Simulation summary

With r2SCAN, we obtain for an O atom (bonded to 2 In, 1 Ga and 1 Zn; 3.33 Å from the defect) at interstitial H (charge +1; as a hydroxyl; nearest metals In at 2.5 Å, Zn at 2.5 Å, Zn at 2.5 Å, Ga at 2.7 Å and Ga at 3.0 Å) in amorphous In-Ga-Zn-O (In:Ga:Zn = 3:1:2) (remark: not checked against measurements; a learned potential made the glass; without the cell's charged background, about 0.2 eV higher per unit of positive charge; with the core hole its sign may differ) an initial-state O 1s core-level binding energy shift relative to the O average in the defect-free film of 0.21 eV and an O 1s BE shift (initial state only, same atom, defective minus pristine) of -0.03 eV. With r2SCAN+rVV10, we obtain for the reaction O-[C4H12NSi]* + Mo(NtBu)2(NMe2)2 → O-Mo(NtBu)2(NMe2)* + [C4H12NSi]NMe2 (Mo(NtBu)2(NMe2)2 = bis(tert-butylimido)bis(dimethylamido)molybdenum) at a full inhibitor layer of bis(dimethylamino)dimethylsilane (bound by SiMe2(NMe2)2 + H* → SiC4H12N* + C2H7N; 1.8 per nm²) on amorphous Al₂O₃ surface with an OH density of 7.2 nm⁻² (1.11 nm² supercell) (remark: not checked against measurements; a higher saddle may lie on the way; an unconfirmed saddle; one patch of a glass that a learned potential made; the slab has a lower form) an apparent activation energy relative to the separated reactants of 2.74 eV.